First-principles data

## a-HfO₂/a-Al₂O₃ interface with a nearby oxygen vacancy, 5.0 Å into the a-Al₂O₃ from interface 1
HISS results
remark: one site in one model; a metastable level in HSE06; the defect moves or rebonds away from this site; includes a wider rearrangement of the stack; an unsure charge correction; a lower structure may be missing; the same calculation in HSE06 missed its lab check
(+2/+1) charge transition level above the a-HfO₂ VBM: 5.37 eV

## interstitial H near the interface of amorphous HfO2 on amorphous SiO2, 0.1 Å into the amorphous HfO2 from interface 1, bonded to 1 O at charge +1, bonded to 1 Si at charge -1
r2SCAN results
remark: one site in one model; a metastable level in HSE06; the H stays a proton, with its electrons on the stack's own atoms; the same calculation in HSE06 missed its lab check
(+1/0) charge transition level above the a-HfO₂ VBM: 4.12 eV